Calculated properties

crystal  system  functional  remark  result
α-cristobalite SiO2(101) with 4.9 single silanols per nm²  band of the bend of OH bonded to Si (the higher in wavenumber of 2 such; one mode per cell) at the reacting site before the step O-Hf(C5H5)2Cl* + H2O → O-Hf(C5H5)2(OH)* + HCl (earlier: HfCp2Cl2 binds at O-H and loses Cl as HCl), 1.6 nm² cell  GGA-PBEsol  such values missed their lab check in r2SCAN+rVV10  ν̃_harm 1008 1/cm
Mo(HI)(NH)I* → Mo(NH)I* + HI* on the Mo/N-terminated β-Mo<sub>2</sub>N(001) surface  -  r2SCAN+rVV10//rev-vdW-DF2  this method puts whole depositions too far uphill; the program warned about an electronic state  reaction energy with each species adsorbed separately -0.33 eV